Calculated properties

gas-phase electron-impact dissociative ionization GeF₂Br + e⁻ → F⁺ + GeFBr + 2e⁻ by PBE0-D3(BJ)//ωB97X-D3(BJ) (remark: not checked against measurements) => 0 K thermochemical limit for the reaction 20.52 eV
the gas-phase dissociative ionization e⁻ + TaO(OMe)3 → Ta(OMe)3 + O⁺ + 2 e⁻ by PBE0-D3(BJ)//ωB97X-D3(BJ) (remark: not checked against measurements) => 0 K thermochemical limit for the reaction 21.66 eV
the gas-phase ion-pair formation e⁻ + SiMe3(CH2tBu) → SiMe2(CH2tBu)⁺ + CH3⁻ + e⁻ by PBE0-D3(BJ)//ωB97X-D3(BJ) (remark: not checked against measurements) => 0 K thermochemical limit for the reaction 9.71 eV
the gas-phase dissociative ionization e⁻ + EtNH2 → NH2CH2CH2⁺ (rearranged) + H + 2 e⁻, parent molecule: ethylamine by CCSD(T)//ωB97X-D3(BJ) => 0 K thermochemical limit for the reaction 9.57 eV
the gas-phase dissociative ionization e⁻ + SiMe2(nPr) → SiMe(nPr)⁺ + CH3 + 2 e⁻ by B2GP-PLYP-D3(BJ)//ωB97X-D3(BJ) (remark: not checked against measurements) => 0 K thermochemical limit for the reaction 10.06 eV
gas-phase electron-impact dissociative ionization WOCl₄(AsH₃) + e⁻ → O⁺ + WCl₄(AsH₃) + 2e⁻ by PBE0-D3(BJ)//ωB97X-D3(BJ) (remark: not checked against measurements) => 0 K thermochemical limit for the reaction 19.46 eV
dissociative attachment process e + IrO₂F → O⁻ + IrOF in the gas phase by r2SCAN-D4//ωB97X-D3(BJ) (remark: not checked against measurements) => 0 K thermochemical limit for the reaction 3.28 eV
the gas-phase dissociative ionization e⁻ + TiHCl2 → TiHCl⁺ + Cl + 2 e⁻ by r2SCAN-D4//ωB97X-D3(BJ) (remark: not checked against measurements) => 0 K thermochemical limit for the reaction 12.53 eV
gas-phase ion-pair formation e⁻ + Zr(NEtMe) → Zr⁻ + NEtMe⁺ (rearranged) + e⁻ by B2GP-PLYP-D3(BJ)//ωB97X-D3(BJ) (remark: not checked against measurements; a ground state's spin is unsure; an atom's spin-orbit lowering may be too small) => 0 K thermochemical limit for the reaction 8.49 eV
the gas-phase dissociative electron attachment e⁻ + WCl5(OEt) → WCl4(OEt) + Cl⁻ by PBE0-D3(BJ)//ωB97X-D3(BJ) (remark: not checked against measurements) => 0 K thermochemical limit for the reaction -1.15 eV
the gas-phase dissociative electron attachment e⁻ + SiMe3(OiPr) → SiMe2(OiPr)⁻ + CH3 by ωB97M-V//ωB97X-D3(BJ) (remark: not checked against measurements) => 0 K thermochemical limit for the reaction 3.00 eV
gas-phase dissociative ionization e⁻ + MeNHNH2 → N2H3 + CH3⁺ + 2 e⁻, parent molecule: methylhydrazine by B2GP-PLYP-D3(BJ)//ωB97X-D3(BJ) (remark: this method's mean absolute error is over its lab check's limit) => 0 K thermochemical limit for the reaction 12.43 eV
dissociative ionization of gas-phase AlHCl₂ by electron impact to give AlHCl⁺ + Cl + 2e⁻ by B2GP-PLYP-D3(BJ)//ωB97X-D3(BJ) (remark: not checked against measurements) => 0 K thermochemical limit for the reaction 12.40 eV
dissociative attachment process e + CF₂Br → F⁻ + CFBr in the gas phase by PBE0-D3(BJ)//ωB97X-D3(BJ) (remark: not checked against measurements) => 0 K thermochemical limit for the reaction 0.99 eV
gas-phase dissociative electron attachment e⁻ + MoCl5(NHMe) → MoCl5⁻ + NHMe by r2SCAN-D4//ωB97X-D3(BJ) (remark: not checked against measurements) => 0 K thermochemical limit for the reaction -2.29 eV
VO(g) + e⁻ → V⁻(g) + O(g) by ωB97M-V//ωB97X-D3(BJ) (remark: not checked against measurements; unsure, as CCSD(T) disagrees) => 0 K thermochemical limit for the reaction 5.60 eV
gas-phase dissociative electron attachment e⁻ + SnCl2(OEt) → SnCl2 + OEt⁻ by ωB97M-V//ωB97X-D3(BJ) (remark: not checked against measurements) => 0 K thermochemical limit for the reaction -0.27 eV
the gas-phase dissociative ionization e⁻ + PH2(NHtBu) → PH(NHtBu) + H⁺ + 2 e⁻ by r2SCAN-D4//ωB97X-D3(BJ) (remark: not checked against measurements) => 0 K thermochemical limit for the reaction 16.63 eV
H⁻ + Fe(CO)₂⁺ ion-pair channel of gas-phase FeH(CO)₂ under electron impact by ωB97M-V//ωB97X-D3(BJ) (remark: not checked against measurements; a ground state's spin is unsure) => 0 K thermochemical limit for the reaction 8.00 eV
dissociative electron attachment to gas-phase SiF₃(NH₂) yielding SiF₂(NH₂)⁻ + F by PBE0-D3(BJ)//ωB97X-D3(BJ) (remark: not checked against measurements) => 0 K thermochemical limit for the reaction 5.18 eV
dissociative ionization of gas-phase InH₂F by electron impact to give InHF⁺ + H + 2e⁻ by B2GP-PLYP-D3(BJ)//ωB97X-D3(BJ) (remark: not checked against measurements) => 0 K thermochemical limit for the reaction 10.53 eV
the gas-phase dissociative electron attachment e⁻ + BCl(OH)2 → BCl(OH)⁻ (as loosely held pieces) + OH by PBE0-D3(BJ)//ωB97X-D3(BJ) (remark: not checked against measurements) => 0 K thermochemical limit for the reaction 4.37 eV
gas-phase dissociative electron attachment e⁻ + SiMe(OMe)3 → Si(OMe)3⁻ + CH3 by CCSD(T)//ωB97X-D3(BJ) (remark: not checked against measurements) => 0 K thermochemical limit for the reaction 2.72 eV
the gas-phase dissociative electron attachment e⁻ + n-C6H14 → CH3CHCH2CH2CH2CH3 + H⁻, parent molecule: hexane by PBE0-D3(BJ)//ωB97X-D3(BJ) (remark: not checked against measurements) => 0 K thermochemical limit for the reaction 3.40 eV
the gas-phase ion-pair formation e⁻ + IF6 → IF5⁺ + F⁻ + e⁻ by CCSD(T)//ωB97X-D3(BJ) (remark: not checked against measurements) => 0 K thermochemical limit for the reaction 10.15 eV
gas-phase dissociative electron attachment e⁻ + Ga(NEtMe)3 → Ga(NEtMe)2 + NEtMe⁻ by ωB97M-V//ωB97X-D3(BJ) (remark: not checked against measurements) => 0 K thermochemical limit for the reaction 2.58 eV
gas-phase dissociative ionization e⁻ + Se(iPr)Cl → SeCl + iPr⁺ + 2 e⁻ by PBE0-D3(BJ)//ωB97X-D3(BJ) (remark: not checked against measurements) => 0 K thermochemical limit for the reaction 9.84 eV
gas-phase dissociative electron attachment e⁻ + MoCp2F2 → MoCpF2⁻ + Cp by r2SCAN-D4//ωB97X-D3(BJ) (remark: not checked against measurements) => 0 K thermochemical limit for the reaction 1.23 eV
gas-phase DEA reaction e⁻ + AgCl → Ag + Cl⁻ by CCSD(T)//ωB97X-D3(BJ) (remark: not checked against measurements) => 0 K thermochemical limit for the reaction -0.40 eV
gas-phase ion-pair formation e⁻ + SiMe3(OPh) → SiMe2(OPh)⁺ + CH3⁻ + e⁻ by PBE0-D3(BJ)//ωB97X-D3(BJ) (remark: not checked against measurements) => 0 K thermochemical limit for the reaction 10.01 eV
dissociative ionization of gas-phase GeF₄ by electron impact to give GeF₃⁺ + F + 2e⁻ by ωB97M-V//ωB97X-D3(BJ) (remark: not checked against measurements) => 0 K thermochemical limit for the reaction 15.32 eV
dissociative attachment process e + HfCl₃(NiPr₂) → Cl⁻ + HfCl₂(NiPr₂) in the gas phase by PBE0-D3(BJ)//ωB97X-D3(BJ) (remark: not checked against measurements) => 0 K thermochemical limit for the reaction 1.81 eV